Relaxed structures from a DFT study of an ordered monolayer of the phosphonic acid C12H11O3P (R-PO(OH)2 → RPO3H* + ½ H2, R = biphenyl-4-yl) on bare W(110)

They can include metastable forms, forms that only their symmetry keeps from distorting, and reference structures, such as a clean host or a free molecule. Many lattices were held, and may come from another functional. Learned potentials proposed many of the starting structures, and made any amorphous part.

A slab (24 C, 20 H, 6 O, 2 P and 28 W atoms), relaxed in rev-vdW-DF2 with the first 14 atoms held:
80
Lattice="4.563 10.3248 0 -3.6504 2.5812 0 0 0 36" pbc="T T F"
W -1.825 1.291 1
W -2.738 3.872 1
W 0 3.872 1
W -0.913 6.453 1
W 1.825 6.453 1
W 0.913 9.034 1
W 3.65 9.034 1
W 0 0 3.235
W -0.913 2.581 3.235
W -1.825 5.162 3.235
W 0.913 5.162 3.235
W 0 7.744 3.235
W 2.738 7.744 3.235
W 1.825 10.325 3.235
W -1.821 1.293 5.506
W -2.737 3.87 5.503
W 0 3.868 5.457
W -0.912 6.45 5.484
W 1.824 6.455 5.498
W 0.911 9.037 5.493
W 3.65 9.04 5.46
W -1.823 5.167 7.603
W 1.83 10.318 7.614
W 0.899 5.152 7.683
W -0.01 7.735 7.69
W 2.738 7.751 7.735
W 4.54 10.301 7.724
W -0.882 2.604 7.771
O -1.016 2.652 9.898
O 2.715 7.565 9.869
O -0.158 7.712 9.922
O 0.998 12.798 9.899
O 1.033 5.53 10.038
H 0.337 6.283 10.127
P 2.48 6.164 10.431
H 3.266 10.45 10.487
P -2.25 2.089 10.61
O 2.353 10.839 10.761
H -2.541 4.804 11.563
C 2.442 6.313 12.21
H 0.676 9.96 12.244
C -2.323 2.761 12.268
C -2.475 4.148 12.439
H 0.538 5.316 12.504
C -0.171 9.605 12.837
C 1.354 5.87 12.977
H 2.493 11.188 13.27
C -2.249 1.934 13.397
C -2.611 4.681 13.718
H 0.86 3.172 13.832
C -0.244 9.884 14.196
C 1.295 6.153 14.34
H 0.554 10.476 14.646
C -2.39 2.475 14.672
C -2.609 3.851 14.856
H 0.433 5.792 14.907
C 2.31 6.893 14.98
H -2.308 1.824 15.547
H 1.644 3.751 15.848
C 0.742 1.814 16.198
C 2.224 7.253 16.417
C 1.093 3.126 16.558
H 0.097 6.863 16.599
H 0.684 10.301 16.649
H 4.279 10.35 16.867
C 0.033 1.037 17.133
C 1.006 7.17 17.118
C 3.355 7.693 17.133
C 0.749 3.644 17.807
H 1.03 4.668 18.063
C -0.318 1.557 18.378
C 0.923 7.496 18.47
C 3.268 8.043 18.479
C 0.038 2.863 18.721
H -0.041 7.424 18.98
H 0.518 10.951 19.007
H -0.886 0.938 19.079
C 2.053 7.941 19.159
H -0.248 3.277 19.691
H 1.986 8.206 20.217
